1. monoclinic LaPdCuSn2 (P2_1/m): r2SCAN meta-GGA crystallographic density Dx 8.20 g/cm³
2. monoclinic TlNpVO6 (C2): r2SCAN shifted to the HSE06 gap refractive index n for 589 nm light polarised at 30° to the c axis 1.87, real part of the refractive index for E ∥ b at 589 nm 2.02, index of refraction at 589 nm along a principal axis tilted 36° from a 2.03
3. trigonal Y3Rh2Ir (P-3m1): r2SCAN meta-GGA formation energy from the elements -0.89 eV atom⁻¹
4. tetragonal VW2Cr (P4/mmm): r2SCAN meta-GGA bulk modulus K 281 GPa
5. rhombohedral InZrTe2 (R3m): r2SCAN+rVV10 indium 5s occupation number per atom 1.8, centroid of the occupied In 5s PDOS (EF = 0) -4.29 eV, indium 5p occupation number per atom 1.2, zirconium 4d occupation number per atom 3.1, centroid of the occupied Zr 4d PDOS (EF = 0) -2.77 eV, tellurium 5s occupation number per atom 1.7
6. tetragonal Hf5NbRh4 (P4/mmm): r2SCAN meta-GGA free-carrier plasma frequency 4.50 eV, vF,rms 4.40 ×10⁵ m/s, interconnect figure of merit ρλ 11.4 ×10⁻¹⁶ Ω m², lowest Drude plasma frequency 2.05 eV, maximum plasma frequency 5.32 eV, electrical resistivity times electron mean free path (ρ·λ) for transport along the best axis 8.32 ×10⁻¹⁶ Ω m²
7. Rh4Si5 (P21/m): r2SCAN meta-GGA elastic constant C46 3.7 GPa
8. monoclinic Zr3Zn4Sn2 (C2/m): r2SCAN meta-GGA formation energy from the elements -0.40 eV atom⁻¹